DFT results

Calculations on the (112̄0) face of rhombohedral ordered In₀.₅Al₀.₅As₀.₅Sb₀.₅ in R3m (thickness t = 10.8 Å) with DFT-r2SCAN yield an ionization potential (IP) of 5.02 eV.
With BEEF-vdW, we obtain for the (1 0 0) face of orthorhombic LaCo₂Ga₅ in Immm (thickness t = 4.0 Å) (remark: doubtful: it includes the strain energy of another functional's geometry) a surface energy γ of 1.17 J/m².
With DFT-PBEsol, we obtain for tetragonal CoNiAl in I4₁md a near-Fermi-level density of states (DOS, window half-width ≈ 0.4 eV) of 1.099 states/eV per atom, a spin polarisation in the vicinity of the Fermi level of -39.34 % and a largest local magnetic moment (spin contribution) of 0.898 μ_B.
Calculations on the (0 1 0) face of orthorhombic Li₂O in Pnma (thickness t = 4.6 Å) with HSE12s yield a calculated band gap of 3.79 eV. Measurements on bulk Li2O (Fm-3m) find a band gap of 8.0 eV (single crystal).